According to DFT (r2SCAN), a substitutional Sb dopant next to C at an interstitial site in c-silicon (charge +1, Cs symmetry, local vibrational mode: the 3rd highest of 3, mostly of atoms other than the defect's C) (remark: less sure, as it changed much in a smaller cell) has a harmonic frequency of 528 1/cm.
According to r2SCAN+rVV10, the band of the N-C stretch of CH3 bonded to N (mixed with the N-C stretch of CH2 bonded to C and N; skeletal bend at Hf bonded to three N and O; the 2nd highest in wavenumber of 3 such; one mode per cell) at the reacting site after the step O-H* + Hf(NEtMe)4 → O-Hf(NEtMe)3* + HNEtMe on SiO₂ (amorphous, surface OH: 4.1 nm⁻²) (simulation cell of 1.5 nm²) (remark: such values missed their lab check in r2SCAN+rVV10; one small patch, and a learned potential made the glass; the product may have lower forms) has a harmonic vibrational frequency of 1138 1/cm.